{"formula": "rhombohedral SiAsH", "sg": "#146", "xc": "HSE06", "calculated least direct gap [eV]": 3.23}